Calculated properties

[r²SCAN+U] La4Fe3O12 (space group C2): volume = 13.9 Å³ per atom
[DFT (r2SCAN)] YbMnSb2 (space group P4/nmm): volume = 24.8 Å³ per atom
[DFT (r2SCAN)] CaNiSn (space group P4/nmm): volume = 22.4 Å³ per atom
[r²SCAN+rVV10] (H3O)2ThBr6 (space group P321): volume = 22.2 Å³ per atom
[DFT (r2SCAN)] YTa2B2C (space group I4/mmm): volume = 14.3 Å³ per atom
[DFT (LDA)] Cu2MgO4 (space group P-1): volume = 10.7 Å³ per atom
[r²SCAN+rVV10] PbU2O4Cl4 (space group P2/m): volume = 23.1 Å³ per atom
[r²SCAN+U] FeMoO4 (space group I41md): volume = 10.9 Å³ per atom